| Compound | Functional | Remark | Result |
|---|---|---|---|
| single-layer InSe contacted by IrTe$_{2}$ | r²SCAN+rVV10 | - | work per unit area to rigidly separate the interface 0.333 J/m^2; out-of-plane spacing between the 2D layer and the electrode 3.16 Å; vacuum level with the sheet relative to that without it -0.126 eV |
| Re$_{3}$W/a-SiO$_{2}$ interface | r²SCAN | a learned potential made the glass | unrelaxed W$_{ad}$ 1.422 J/m^2 |
| Lu$_{3}$Ti/a-SiO$_{2}$ interface | r²SCAN | a learned potential made the glass; the effective work function missed its lab check | unrelaxed W$_{ad}$ 3.100 J/m^2 |
| Ta3Mn on amorphous SiO2 | r²SCAN | a learned potential made the glass | unrelaxed W$_{ad}$ 2.644 J/m^2 |